hydroxyl-covered α-Al2O3(0001) surface bearing 15.3 bridging OH groups nm⁻², reaction O-H* + CoCp2 → O-Co(C5H5)* + CpH (first ligand exchange), 1.37 nm² cell
functional: HSE06-D3(BJ)//r2SCAN+rVV10
remark: r2SCAN+rVV10 missed its lab check on barriers; a higher saddle may lie on the way; a lower path may exist; a spin crossing wasn't calculated; includes a rearrangement after desorption; its electronic state is in doubt; the path was followed in a higher electronic state
overall reaction barrier, maximum energy rise from any state to a subsequent state, including product desorption: 2.31 eV

interstitial H in a non-crystalline In-Ga-Zn mixed oxide (In:Ga:Zn = 3:1:2 by moles of metal), 168-atom sample no. 1
functional: r2SCAN + transition-state theory
remark: a learned potential made the glass; the activation energy is too high, to judge by measurements
activation energy for defect diffusion (charge +1, 100–400 °C): 0.96 eV
log D0 (base 10, D0 in cm²/s) from the Arrhenius relation D = D0 exp(-Ea/kT), q = +1, 100 to 400 °C: -2.5